crystal  space group  functional  Ba-5d N(EF) per eV per Ba atom  Y-4d N(EF) per eV per Y atom  Sb-5s N(EF) per eV per Sb atom  Sb-5p N(EF) per eV per Sb atom
YBa₂Sb₂  Ibam, orthorhombic  r2SCAN+rVV10  0.50  0.72  0.006  0.051